Computed values

At the DFT-HSE06 level, the P_Si-Si_i associate in silicon-I (remark: P_Si–Si_i(-1) has rearranged away from the named sites) shows an Eb (n-type limit, EF = Ec, > 0 is attractive) of 1.71 eV.

At the DFT-HSE06 level, Ti on Hf's site next to interstitial H in HfO2 in Pca21 (remark: some electrons of Ti_Hf–H_i(-6) may be the host's own; Ti_Hf–H_i(-6) may not be converged) shows an Eb (Ti_Hf′′ + H_i′ + 3 e⁻ ⇌ (Ti_Hf-H_i)′′′′′′, > 0 is attractive) of 0.50 eV.

According to PBE0, the Sr_Zr-H_i associate in monoclinic zirconia (remark: the host may rearrange around Sr_Zr–H_i(+1); the host may rearrange around Sr_Zr(0)) has an Eb (Sr_Zr^× + H_i^• ⇌ (Sr_Zr-H_i)^•, > 0 is attractive) of 0.32 eV.

According to DFT-HSE06, the C_O-Hf_Ga associate in β-gallium oxide in C2/m, #12 has an Eb (C_O^× + Hf_Ga^• ⇌ (C_O-Hf_Ga)^•, > 0 is attractive) of -0.51 eV and an Eb (C_O′′ + Hf_Ga^• ⇌ (C_O-Hf_Ga)′, > 0 is attractive) of 0.70 eV.

At the DFT-r2SCAN level, the Be_Si-Cl_C associate in 4H-silicon carbide shows an Eb (Be_Si′′ + Cl_C^••• ⇌ (Be_Si-Cl_C)^•, > 0 is attractive) of 4.47 eV, an Eb (Be_Si′′ + Cl_C^•• ⇌ (Be_Si-Cl_C)^×, > 0 is attractive) of 3.68 eV and an Eb (Be_Si′′ + Cl_C^• ⇌ (Be_Si-Cl_C)′, > 0 is attractive) of 3.02 eV.

According to DFT-HSE06, F on O's site next to a vacancy of Si in alpha-quartz SiO2 in P3221 (remark: the host may rearrange around v_Si(-2)) has an Eb (F_O^• + V_Si′′ ⇌ (F_O-V_Si)′, > 0 is attractive) of 5.26 eV.

According to PBE0, the C_Al-La_Al associate in α-alumina has an Eb (C_Al^• + La_Al^• ⇌ (C_Al-La_Al)^••, > 0 is attractive) of 1.08 eV, an Eb (C_Al^• + La_Al^× ⇌ (C_Al-La_Al)^•, > 0 is attractive) of 0.74 eV, an Eb (C_Al^× + La_Al^× ⇌ (C_Al-La_Al)^×, > 0 is attractive) of 0.98 eV and an Eb (C_Al′ + La_Al^× ⇌ (C_Al-La_Al)′, > 0 is attractive) of 0.89 eV.

According to DFT-HSE06, the Ga_Hf-Mg_Hf associate in monoclinic HZO in Pc, #7 (ordered mixed crystal) (remark: some electrons of Ga_Hf–Mg_Hf(-5) may be the host's own; Ga_Hf–Mg_Hf(-5) may not be converged; the host may rearrange around Ga_Hf–Mg_Hf(-5); some electrons of Ga_Hf(-3) may be the host's own; the host may rearrange around Ga_Hf(-3)) has an Eb (n-type limit, EF = Ec, > 0 is attractive) of -0.62 eV.

According to DFT-HSE06, the N_Se-N_Se associate in sphalerite zinc selenide has an Eb (N_Se′ + N_Se′ + 5 h⁺ ⇌ (N_Se-N_Se)^•••, > 0 is attractive) of 3.50 eV and an Eb (N_Se′ + N_Se′ ⇌ (N_Se-N_Se)′′, > 0 is attractive) of -0.57 eV.

At the DFT-r2SCAN level, the Al_Ga-Mg_Ga associate in wurtzite gallium nitride in P63mc, #186 shows an Eb (Al_Ga^× + Mg_Ga′ ⇌ (Al_Ga-Mg_Ga)′, > 0 is attractive) of 0.03 eV.